First-principles data

crystal  symmetry  case  theory  computed energy band gap [eV]
Na3GaI4 (100)  I4/mmm  6.4 Å film  DFT (PBEsol)  2.7
ordered In0.5Ga0.5S0.5Te0.5  P-3m1  two-dimensional crystal, 2 layers  HSE06+D3  0.8